First-principles data

HSE predicts that Rh on Zr's site in HfZrO4 [Cmmm] (remark: this charge state isn't settled) has a shortest Rh–O separation, defect charge +3 of 1.89 angstrom and an off-centre displacement of the Rh atom at charge +3 of 0.10 angstrom.

DD-RSH-CAM gives Rh_{Hf} in tetragonal hafnium oxide (remark: this charge state isn't settled) a shortest Rh–O separation, defect charge +7 of 1.77 angstrom, an off-centre displacement of the Rh atom at charge +7 of 0.14 angstrom, a shortest Rh–O separation, defect charge +6 of 1.82 angstrom, an off-centre displacement of the Rh atom at charge +6 of 0.54 angstrom, a shortest Rh–O separation, defect charge +2 of 1.88 angstrom and an off-centre displacement of the Rh atom at charge +2 of 0.31 angstrom.